With r2SCAN on HSE06 geometries, we obtain for Al-site Zr paired with Al-site Si in wurtzite aluminium nitride (P6_3mc, No. 186) (charge 0, spin 1, about C1 symmetry, nucleus: N with 1 Si at 1.71 Å, 2 Al at 1.86 to 1.92 Å and 1 Zr at 2.18 Å, 2.18 Å from the atom with the most spin) (remark: in a test radical the isotropic part was over 25% off the all-electron value) a ¹⁴N Fermi contact hyperfine constant of 4.57 MHz and a ¹⁴N dipolar HFCC A_dip (A∥ = A_iso + 2A_dip) of 1.00 MHz.
With hybrid DFT (HSE06), we obtain for Ga-site Tc in wurtzite gallium mononitride (charge +2, spin 1, about C3v symmetry, nucleus: N with 1 Tc at 1.90 Å and 3 Ga at 2.02 to 2.04 Å, 1.9 Å from the atom with the most spin, mean of 3 alike) a ¹⁴N Fermi contact hyperfine constant of -1.31 MHz, a ¹⁴N dipolar HFCC A_dip (A∥ = A_iso + 2A_dip) of -1.49 MHz, a ¹⁴N quadrupole coupling constant e²qQ/h of 0.61 MHz, an asymmetry parameter η of 0.36, a Voronoi spin population of the atom of 0.073 electrons and a spin-up minus spin-down p occupation in the atom's PAW sphere of 0.030 electrons.
With r2SCAN on HSE06 geometries, we obtain for Mg on B's site next to a vacancy of N in h-BN (P63/mmc) (at the measured lattice, charge -1, spin 1/2, about Cs symmetry, nucleus: N with 3 B at 1.44 to 1.45 Å, 3.48 Å from the atom with the most spin, mean of 2 alike) (remark: in a test radical the isotropic part was over 25% off the all-electron value) a ¹⁴N Fermi contact hyperfine constant of 3.15 MHz and a ¹⁴N dipolar HFCC A_dip (A∥ = A_iso + 2A_dip) of 0.68 MHz.
Calculations on a vacancy on the N sublattice paired with Si-site Hf in β-trisilicon tetranitride (P6_3/m, No. 176) (charge 0, spin 1/2, on the N site with 3 Si at a mean 1.73 Å, about Cs symmetry, nucleus: N with 3 Si at 1.72 to 1.73 Å, 3.82 Å from the atom with the most spin, mean of 2 alike) with PBEsol on HSE06 geometries yield a ¹⁴N Fermi contact hyperfine constant of 4.25 MHz, a ¹⁴N dipolar HFCC A_dip (A∥ = A_iso + 2A_dip) of 0.86 MHz, a ¹⁴N quadrupole coupling constant e²qQ/h of -2.10 MHz and a Voronoi spin population of the atom of 0.015 electrons.